At the PBE level, the barium strontium bismuth antimonide Ba₂Sr₂BiSb [Imm2, orthorhombic] (remark: doubtful: it includes the strain energy of another functional's geometry) shows an energy of mixing ΔE_mix (reference states: Ba₄BiSb and Sr₄BiSb, both in space group I4mm) of 15.38 meV/atom.